zircon-type hafnium orthosilicate, nearest-neighbor Al_Si–P_Si pair, charge -1, spin 1/2, about C1 symmetry, nucleus: Hf with 8 O at 2.10 to 2.27 Å, 3.49 Å from the atom with the most spin | PBEsol on HSE06 geometries (remark: this charge is never the stable one; the isotropic part lacks core polarization) | isotropic hyperfine coupling constant of ¹⁷⁷Hf -6.65 MHz | dipolar ¹⁷⁷Hf hyperfine coupling constant T (A∥ = a_iso + 2T) 0.48 MHz
α-cristobalite SiO2(101) surface with 4.9 single silanol groups per nm², band of the Si-O stretch of OH bonded to Si (mixed with the motion of the slab's own bonds; the higher in wavenumber of 2 such; 2 modes per cell) at the reacting site after the step O-SiMe3* + AlMe3 → O-AlMe2* + SiMe4 (earlier: SiMe3(NMe2) binds at O-H and loses NMe2 as HNMe2), 1.6 nm² per periodic cell | rev-vdW-DF2 (remark: the product may have lower forms) | average length of the stretching bonds 1.632 Å
amorphous In-Zn-O with In:Zn = 5:1, O atom (bonded to 3 In and 1 Zn; 2.85 Å from the defect) at an O vacancy with one H 2.3 Å away (charge -1; as H on metal; the missing O was bonded to 1 In and 2 Zn; the metals nearest to the vacant site are Zn at 1.5 Å, Zn at 1.6 Å, In at 1.8 Å, In at 3.0 Å and In at 3.7 Å) | r2SCAN (remark: such values missed their lab check; a learned potential made the glass; it may ionize in a larger cell; metals trap two of the electrons, and in HSE06 such forms are almost never as stable as charge +1) | ¹⁷O QCC (C_Q) 1.66 MHz | EFG tensor asymmetry 0.87
α-aluminium oxide in R-3c, rhombohedral, nearest-neighbor N_O–Si_Al pair, charge +1, spin 1/2, about C1 symmetry, nucleus: Si with 5 O at 1.77 to 1.91 Å and 1 N at 1.80 Å, part of the defect, 1.8 Å from the atom with the most spin | HSE06 (remark: the isotropic part lacks core polarization) | ²⁹Si isotropic hyperfine coupling constant 34.2 MHz | anisotropic ²⁹Si hyperfine constant b (A∥ = a + 2b) -0.33 MHz
Ga-doped monoclinic Hf0.5Zr0.5O2 (P21/c) with Ga on 12.5% of cation sites and charge-compensating vacancies on 3.12% of O sites, 0% biaxial strain relative to the polar phase's (001) plane, lowest-energy orientation for this phase, one Hf14Zr14Ga4O62 SQS cell | HSE06 on r²SCAN+rVV10 geometries (remark: not checked against measurements) | highest occupied level relative to that of the polar Pca2_1 film, aligned at the anions -0.03 eV | CBM relative to the polar Pca21 film's CBM, anion-aligned -0.14 eV
amorphous InGaZnO_x (In/Ga/Zn molar ratio 1/3/2), O atom (neighbours Ga at 1.82 Å (which has 4 O), Zn at 2.04 Å (5 O), In at 2.11 Å (6 O)), defect-free quenched configuration #5, spectral broadening 1 eV, measured ZnO peak used as the energy calibration standard | r²SCAN with half a core hole (remark: such values missed their lab check; a learned potential made the glass) | oxygen K-edge XAS onset (0.25 Mb cross-section threshold) 531.88 eV | center of mass of the O K-edge XAS spectrum between 528 and 548 eV 538.91 eV | energy of the 1st of 4 peaks in the oxygen K-edge X-ray absorption spectrum 533.9 eV | absorption peak position E_peak at the O K edge (peak 2 of 4) 536.9 eV | hν at O K-edge XAS peak 3 of 4 543.8 eV | O K-edge XAS peak position (4th of 4 peaks) 546.8 eV
a Ga vacancy near the interface of Al2O3 on GaN(0001), 0.8 Å into the GaN from interface 1, the Ga face, (0001), of GaN against Al2O3 | HSE06 (remark: one site in one model; a metastable level; includes a wider rearrangement of the stack; this method missed its lab check) | defect transition level (-1/-2) above EV of GaN 1.67 eV
baddeleyite (zirconium oxide), nearest-neighbor N_O–Ta_Zr pair, charge +1, spin 1/2, on the O site with 3 Zr at a mean 2.09 Å, about C1 symmetry, nucleus: Zr with 6 O at 2.06 to 2.25 Å and 1 N at 2.18 Å, 2.18 Å from the atom with the most spin | PBEsol on HSE06 geometries (remark: this charge is never the stable one) | spin-up minus spin-down electron count in the atom's Voronoi cell 0.003 electrons
reaction 2 Ni(EtCp)2(g) + SiH2I2(g) → Ni2Si(s) + 4 cyclo[C(CHCH3)CHCHCHCH](g) + 3 H2(g) + I2(g) | RPBE//rev-vdW-DF2 (remark: this method missed its lab check, putting depositions too far uphill) | reaction energy without zero-point or thermal corrections 1.86 eV | Gibbs reaction energy at 200 °C, all gases at 1 bar each -2.04 eV | Gibbs reaction energy at 300 °C, all gases at 1 bar each -2.72 eV | Gibbs reaction energy at 400 °C, all gases at 1 bar each -3.40 eV
reactant adduct in the vapor-phase protolysis step MoO2(NH2)Cl + NH3 → MoO2(NH2)2 + HCl, 2S+1 = 1 | ωB97X-D3(BJ) | interatomic distance R(Mo-Cl) for the bond cleaved during the reaction 2.35 Å | Mayer bond order of the Mo–Cl bond broken in the reaction 0.88 | interatomic distance R(H-N) for the bond cleaved during the reaction 1.01 Å | Mayer bond order of the H–N bond broken in the reaction 0.97 | Mo–N distance (bond formed in the reaction) 2.35 Å | bond order (Mayer) of the Mo–N bond formed on going from reactants to products 0.37
gaseous WO2I2, name: diiododioxotungsten | G0W0@ωB97X-D3(BJ)//ωB97X-D3(BJ) (remark: not checked against measurements) | IE of occupied level 1, numbered from the top with degenerate levels merged 10.4 eV | IE of occupied level 2, numbered from the top with degenerate levels merged 10.5 eV | IE of occupied level 3, numbered from the top with degenerate levels merged 10.8 eV | IE of occupied level 4, numbered from the top with degenerate levels merged 11.2 eV | IE of occupied level 5, numbered from the top with degenerate levels merged 11.9 eV | IE of occupied level 6, numbered from the top with degenerate levels merged 11.9 eV
In_W in a-Ru46W28N26, mean across local environments, one per site | r2SCAN (remark: not checked against measurements; a learned potential made the glass; some hops end in hardly any well; only 2 sites gave a value; sites were chosen for an easy hop of the host's atom) | Em (hop into adjacent W vacancy) 1.73 eV
4H-SiC in P63mc, B on C's site next to Mg on Si's site, on the quasi-cubic site of C and the quasi-cubic site of Si, net spin 1 μB at charge +2 and 2 μB at charge +1 | r2SCAN (remark: it has rearranged away from the named sites; one charge is never the lowest (negative U); the same atoms are lower as another defect; such values missed their lab check) | relaxation energy in charge state +2, from the equilibrium geometry of charge state +1 0.41 eV | Huang-Rhys parameter for charge state +2, from the relaxed geometry of charge state +1 8.7 | effective phonon frequency ħΩ for charge state +2 in the +2/+1 configuration coordinate diagram 40 meV | relaxation energy in charge state +1, from the equilibrium geometry of charge state +2 0.43 eV | Huang-Rhys parameter for charge state +1, from the relaxed geometry of charge state +2 9.1 | effective phonon frequency ħΩ for charge state +1 in the +2/+1 configuration coordinate diagram 41 meV
Be-doped polar orthorhombic Hf0.5Zr0.5O2 (Pca2₁) with Be on 3.12% of cation sites and charge-compensating vacancies on 1.56% of O sites, ε = 0% (biaxial), (111) film, Zr16Hf15BeO63 SQS supercell, uniform P reversal, oxygen moving across the cation planes via a Pbcm structure | r2SCAN (remark: the same calculation in r2SCAN+rVV10 missed its lab check; real films switch at far lower fields) | intrinsic coercive field from the maximum slope of the switching path, forward 15.4 MV/cm | intrinsic switching field from the maximum slope of the energy path, backward 15.4 MV/cm
GaSb (F-43m) with C on 6.25% of the Sb sites (1.1×10²¹ cm⁻³), periodic array of neutral dopants, at the undoped r2SCAN+rVV10 lattice | r2SCAN (remark: not checked against measurements) | calculated ΔEg from dopant-induced strain only 0.366 eV
amorphous In-Ga-O with In:Ga = 1:5, O atom (bonded to 1 In and 2 Ga; 2.99 Å from the defect) at an O vacancy holding one H (charge +1; as H on metal; the missing O was bonded to 3 Ga; nearest metals Ga at 1.9 Å, Ga at 2.2 Å, Ga at 2.5 Å, Ga at 3.4 Å and Ga at 3.4 Å) | r2SCAN (remark: such values missed their lab check; a learned potential made the glass; includes a lasting rearrangement of the glass; the sign means little, as η is near 1) | ¹⁷O QCC (C_Q) 4.39 MHz | EFG tensor asymmetry 0.91
aluminium nitride, Hf_Al, net charge 0, electron spin 1/2, roughly Cs local symmetry | PBEsol on HSE06 geometries | total net spin on aluminum atoms 0.38 electrons | total net spin on hafnium atoms 0.27 electrons | total net spin on nitrogen atoms 0.35 electrons
bixbyite yttrium(III) oxide, nearest-neighbor Zr_Y–Zr_Y pair, charge -1, spin 1/2, on the Y site with 6 O at a mean 2.28 Å and the Y site with 6 O at a mean 2.28 Å, about C1 symmetry, nucleus: O with 4 Y at 2.23 to 2.31 Å, 4.07 Å from the atom with the most spin | r²SCAN on HSE06 geometries | electric quadrupole interaction constant eQV_zz/h of O-17 -0.90 MHz | spin-up minus spin-down electron count in the atom's Voronoi cell 0.039 electrons
tetragonal (P42/nmc) ZrO2 with N on 3.12% of the anion sites and H on 3.12% of the anion sites, stress-free, Zr32O60N2H2 cell | r2SCAN (remark: not checked against measurements) | calculated energy gap (counting any defect levels) 3.88 eV
OH/H-terminated Ge(100)-(2×1) (one of each per dimer, all OH on the same side of the dimer row), Cl atom (in ClF, which has no bond to the surface; bonded to F) of reacted ClF3 (split into ClF (with no bond to the surface) and 2 × F (on Ge)), surface coverage 0.78 nm⁻² | PBEsol ΔSCF on r²SCAN+rVV10 geometries (remark: not checked against measurements; other products may be lower; less sure, as electrons probably drifted into a level that the hole pulls down; a charge-transfer final state, so the main line may lie higher) | EB(Cl 2p3/2) − EB(Cl 2p3/2 of Cl bonded to 3 F in gas-phase ClF3) -8.47 eV
O vacancy with added NH near the interface of amorphous HfO2 on amorphous In2O3, 1.3 Å into the a-In2O3 from interface 1 | r2SCAN (remark: one site in one model; shallow levels aren't counted; the passivant doesn't stay bonded at the defect; the defect moves or rebonds away from this site; includes a wider rearrangement of the stack; a more oxidized form may be more stable; its depth differs with its charge) | lowest-formation-energy charge state with the Fermi level at the valence band edge of amorphous In2O3 6 e | stable charge state with the Fermi level at the conduction band minimum of a-In2O3 5 e
loss of one O atom from adsorbed N2O to the Mo(110) surface, leaving N2* and O*, at an oxygen precoverage of 10.7 atoms per nm², slab cell with a surface area of 1.12 nm² | harmonic transition-state theory on rev-vdW-DF2 (remark: this method missed its lab check on clean surfaces' barriers; the layer rearranges into a higher form than its reference, and a lower one may exist; an adsorbed state may be short-lived; it may split as it lands; the layer has a lower arrangement that the search missed) | 200 °C forward rate constant, log10(k/s⁻¹) 12.1 | 300 °C forward rate constant, log10(k/s⁻¹) 12.3 | 400 °C forward rate constant, log10(k/s⁻¹) 12.4
amorphous InGaZnO_x (In/Ga/Zn molar ratio 5/1/6), O atom (bonded to 1 In, 1 Ga and 1 Zn; to 1 In, 1 Ga and 2 Zn without the defect; 1.76 Å from the defect) at interstitial H (charge -1; as a hydroxyl; nearest metals Zn at 2.3 Å, Zn at 2.4 Å, Zn at 2.5 Å, In at 2.9 Å and Zn at 2.9 Å) | r2SCAN (remark: such values missed their lab check; a learned potential made the glass; it may ionize in a larger cell; metals trap two of the electrons, and in HSE06 such forms are almost never as stable as charge +1; includes a lasting rearrangement of the glass) | ¹⁷O QCC (C_Q) 4.87 MHz | EFG tensor asymmetry 0.10
C in Fd-3m, B on C's site next to Ge on C's site, charge 0, C3v symmetry, atom: the defect's B, with 3 C and 1 Ge as neighbours | RPBE at r²SCAN's lattice | highest local vibrational mode (LVM) frequency with only this atom allowed to move 1025 cm⁻¹
amorphous silicon oxycarbide with 9% C and without H, containing one interstitial Y atom, net charge 0, mean of per-cell minimum-energy sites | r2SCAN (remark: the glass is a bond-switching model) | Bader charge of Y 2.01 e | total spin moment of the cell 1 Bohr magnetons
the reaction CH3CHCH3* → CH3CHCH2* + H* on Si/Ti-terminated C54-TiSi2(131) (axes a < b < c) | harmonic transition-state theory on rev-vdW-DF2 (remark: this method missed its lab check on barriers) | 200 °C forward rate constant, log10(k/s⁻¹) 7.6 | 300 °C forward rate constant, log10(k/s⁻¹) 8.7 | 400 °C forward rate constant, log10(k/s⁻¹) 9.4 | log10 of the reverse rate coefficient in s⁻¹ per surface site at 300 °C, for unit coverages of the reacting species 9.2
splitting of adsorbed Ta(CH3O)2(NH3) into adsorbed Ta(CH3O)2(NH2) and one hydrogen adatom on the nitrogen-terminated (10-11) plane of epsilon-phase TaN | r²SCAN+rVV10//rev-vdW-DF2 (remark: this method puts whole depositions too far uphill) | ΔEr (each adsorbed species calculated separately) -1.47 eV
an isolated pair of neutral Hf and Hg atoms, lowest electronic state found, spin-unrestricted | scalar-relativistic LDA (remark: unlike r2SCAN's) | net number of unpaired electrons at 0.6 Å 0.00 | net number of unpaired electrons at 0.7 Å 0.00 | net number of unpaired electrons at 1.8 Å 2 | net number of unpaired electrons at 2 Å 2
amorphous In-Zn-O with In:Zn = 1:2, O atom (bonded to 2 In and 2 Zn; 3.68 Å from the defect) at interstitial H (charge -1; as a hydroxyl; nearest metals Zn at 2.2 Å, Zn at 2.4 Å, Zn at 2.5 Å, Zn at 2.5 Å and Zn at 2.6 Å) | HSE06 on r²SCAN geometries (remark: such values missed their lab check; a learned potential made the glass; it may ionize in a larger cell; metals trap two of the electrons, and in HSE06 such forms are almost never as stable as charge +1; includes a lasting rearrangement of the glass) | ¹⁷O QCC (C_Q) -1.86 MHz
restructured amorphous Si3N4 with fluorine and NH, one impact of a neutral 25 eV Br atom, straight down the normal, aimed 1.77 Å off the H atom sitting 0.7 Å above the top and 1.30 Å off the N atom at the top, slab at 0 K, depth measured downward from the host's highest atom, negative above | r²SCAN molecular dynamics (remark: one trajectory, not a mean; a learned potential made the glass) | instantaneous depth of the bombarding particle 47.3 fs into the trajectory -0.06 Å | instantaneous depth of the bombarding particle 67.6 fs into the trajectory 0.43 Å | instantaneous depth of the bombarding particle 148 fs into the trajectory 0.76 Å | instantaneous depth of the bombarding particle 269.7 fs into the trajectory -0.73 Å | instantaneous depth of the bombarding particle 390.7 fs into the trajectory -2.04 Å | instantaneous depth of the bombarding particle 470.8 fs into the trajectory -2.75 Å
AlAs(110) (clean surface), reaction Si2H6(g) → SiH3* + SiH3* (dissociative adsorption; SiH3 goes to the Al atom and SiH3 to the As atom) at two bonded surface atoms (bare Al and bare As), A_cell = 1.36 nm² | transition-state theory on rev-vdW-DF2//r²SCAN+rVV10 (remark: r2SCAN+rVV10 missed its lab check on barriers) | log10 of the reaction rate per free site (s⁻¹) from the gas phase at 1 Torr and 400 °C -2.9 | log10 of the reaction rate per free site (s⁻¹) from the gas phase at 1 Torr and 550 °C -2.0 | log10 of the reaction rate per free site (s⁻¹) from the gas phase at 1 Torr and 700 °C -1.3 | log10(k/s⁻¹) from the adsorbed state at 400 °C 3.3 | log10(k/s⁻¹) from the adsorbed state at 550 °C 5.0 | log10(k/s⁻¹) from the adsorbed state at 700 °C 6.2
amorphous Ga-Zn-O with Ga:Zn = 5:1, Ga atom (with a share of the trapped electrons; neighbours O at 1.87, 1.94, 1.95 and 2.03 Å; nearest metal Ga at 2.47 Å; 4.9 Å from the defect) at interstitial H (charge -1; as a hydroxyl; nearest metals Ga at 2.3 Å, Zn at 2.4 Å, Ga at 2.6 Å, Ga at 3.1 Å and Zn at 3.2 Å) | r²SCAN ΔSCF (remark: not checked against measurements; a learned potential made the glass; metals trap two of the electrons; without the cell's charged background, about 0.2 eV higher per unit of positive charge) | Ga 2p binding energy relative to the average for gallium in the defect-free film -0.98 eV